DFT results

At the HSE06 level, a Li interstitial defect (Li(i)) in Al7N8Sc (Cm, no. 8) (chemically ordered alloy) shows a d_min(Li–N), q = +1 of 1.88 Å and a d_min(Li–N), q = 0 of 1.82 Å.

At the r²SCAN level, a Li substitutional on Y (Li(Y)) in Al3N4Y (Cm, no. 8) (chemically ordered alloy) shows a d_min(Li–N), q = +2 of 1.87 Å, an off-center distance of the Li dopant, charge state +2 of 0.51 Å, a d_min(Li–N), q = +1 of 1.90 Å, an off-center distance of the Li dopant, charge state +1 of 0.47 Å, a d_min(Li–N), q = 0 of 1.93 Å and an off-center distance of the Li dopant, charge state 0 of 0.40 Å.